Calculated properties

Task: estimate the RPBE+D3 result for a 2D sheet of ordered BiSbS1.5TeSe0.5 in Cm (1 ML) (remark: doubtful).
Answer: hole mass (harmonic mean over directions) 0.281 m_e

Task: estimate the GGA-PBE result for the (11-20) surface of 2H-LiNbS2 in P63/mmc (6.7 Å film).
Answer: surface energy 1.44 J/m2

Q: What does r²SCAN give for an Ag substitutional on Ni in CoNiSi6Ti in Cm (site fraction 1/4)?
A: The density of states within about 0.4 eV of the Fermi level is 0.269 states/eV per atom.

Task: estimate the GGA-PBE result for LuP2Sc in P4/mmm.
Answer: lattice constant a 3.843 Å, lattice constant c 5.432 Å, density 5.835 g/cm³, mean distance to the nearest neighbour 2.716 Å and mean distance from P to its 6 nearest neighbours 2.717 Å

Task: estimate the GGA-PBE result for a (010)-oriented slab of ordered W0.5Mo0.5Si2 (approximately 8 Å in thickness, {001}-oriented in the parent tetragonal frame, germanium in place of the outermost silicon).
Answer: work function 4.36 eV

Q: What does GGA-PBE give for a neutral Hf vacancy in HfO2 in P42/nmc (48-atom cell, O-rich) (remark: doubtful: it includes the strain energy of another functional's geometry)?
A: The formation energy is 5.54 eV.

Q: What does GGA-PBE give for ordered W0.5Mo0.5O3 in Cmm2 (remark: doubtful)?
A: The electron effective mass is 0.40 m_e.

Q: What does r²SCAN give for a (100)-oriented surface of ordered W0.5Mo0.5 in C2/m (film thickness 8.9 Å)?
A: The work function is 4.74 eV.

Q: What does r2SCAN+D3(BJ) give for S5Te3TiVW2 in Cm (remark: doubtful)?
A: The density of states within about 0.4 eV of the Fermi level is 0.426 states/eV per atom.

Task: estimate the PET-MAD-S 1.6+D3(BJ) (machine-learned potential) result for a 2D sheet of ordered In0.5Ga0.5Se in P6_3mc (1 ML).
Answer: cleavage energy 0.31 J/m2

Q: What does SevenNet-l3i5+D3(BJ) (machine-learned potential) give for ordered BiOBr0.5Cl0.5 in Imma?
A: The volume is 19.7 Å³/atom.

Task: estimate the MACE-MPA-0 (machine-learned potential) result for LaNiZnSi in Cmmm (remark: without LO-TO splitting).
Answer: highest zone-center phonon 311 cm-1

Task: estimate the revPBE result for the neutral N vacancy (next to 3 Hf and 3 Zr) in ordered Hf0.6Zr0.4N in C2/m (pure-element reservoirs, 30-atom supercell) (remark: doubtful: it includes the strain energy of another functional's geometry).
Answer: formation energy 2.76 eV

Q: What does PBEsol+U give for a Sb substitutional on Mn in manganese monoselenide in R-3m (site fraction 1/14)?
A: The net spin moment of the cell is 4.099 μB and the largest spin moment on one atom is 4.544 μB.

Task: estimate the PBE+D3(BJ) result for a (001)-oriented surface of perovskite lanthanum lutetium oxide (film thickness 5.8 Å).
Answer: ionization potential 5.03 eV

Task: estimate the GLLB-SC result for antifluorite disodium telluride.
Answer: calculated band gap 4.47 eV